Computed values

- ZnAuO2 (R-3m), 197Au Mössbauer spectrum: r2SCAN quadrupole splitting (Au) -3.50 mm/s, field gradient Vzz (Au) -33.0 ×10²¹ V/m², field gradient's asymmetry (Au) 0.00
- Sr2RhRuO8 (P1, #1): r2SCAN Curie Weiss temperature 11 K
- MgCd3Te4 (P-43m), interstitial Cd, in the growth that favours it most: r2SCAN+rVV10 with HSE06 band edges (remark: further charges may be stable) formation energy with Fermi level at valence band top (charge +2) -1.02 eV, formation energy with Fermi level at valence band top (charge +1) 0.58 eV, formation energy with Fermi level at valence band top (charge 0) 2.12 eV
- TcAuAl2 (P4/mmm, #123), 197Au Mössbauer spectroscopy: r2SCAN quadrupole splitting (Au) 3.61 mm/s, field gradient Vzz (Au) 34.0 ×10²¹ V/m², field gradient's asymmetry (Au) 0.00
- PdGeS3 (C2/m), interstitial Ge, in the growth that favours it most: r2SCAN+rVV10 with HSE06 band edges (remark: further charges may be stable) formation energy with Fermi level in mid gap 1.62 eV
- Rb2K2OI2 (I4/mmm, #139), Ba_K, under the most favorable growth conditions for the defect: r2SCAN+rVV10 with HSE06 band edges (remark: further charges may be stable) formation energy with Fermi level at valence band top (charge +1) -0.85 eV, formation energy with Fermi level at valence band top (charge 0) 1.45 eV
- Ba3Mg2Sb4 (C2/m, #12), hole carriers: r2SCAN + spin-orbit coupling (remark: The undoped crystal's own electrons and holes change the coefficient by 10 μV/K or more up to 10²⁰ per cm³ at 300 K, up to 10²⁰ at 600 K and up to 10²⁰ at 900 K, and the second set's often at heavier doping and lower temperature too. Those values, of which some even have their sign reversed, hang on the overlap, and on giving electrons and holes the same relaxation time. r2SCAN can close a real gap. HSE06 gives these bands no gap) Seebeck coefficient at 900 K (doping 1e+20 per cm³) -4 μV/K
- CsFe(SO4)2 (P-3m1, #164): r2SCAN + spin-orbit coupling magnetic anisotropy constant 0.019 MJ/m³, magnetic anisotropy energy 0.023 meV per magnetic atom
- Na4Rh3VS8 (R-3m, #166): r2SCAN mean Bader charge (Na) 0.86 e, mean Bader charge (Rh) 0.64 e, mean Bader charge (V) 1.56 e, mean Bader charge (S) -0.86 e
- BaSr2AlO4F (I4/mcm, #140), La_Ba, under the most favorable growth conditions for the defect: r2SCAN with HSE06 band edges (remark: further charges may be stable) formation energy with Fermi level in mid gap -0.25 eV
- Ni4Ir3Zn (C2/m, #12): r2SCAN + spin-orbit coupling magnetic anisotropy constant 6.89 MJ/m³, magnetic anisotropy energy 1.1 meV per magnetic atom, magnetic anisotropy field 42 T, magnetic hardness parameter 7.18, bound on the energy product 33 kJ/m³
- CaLaAu2Sb2 (P6_3/mmc, #194): r2SCAN+rVV10 field gradient Vzz (Au) 17.8 ×10²¹ V/m², field gradient's asymmetry (Au) 0.00, quadrupole coupling size (Au) 235 MHz, highest NQR line (Au) 117 MHz